DFT results

Within hybrid DFT (HSE06), CdAlSbSe (space group Pmn21, #31) is found to have a calculated bandgap of 1.48 eV.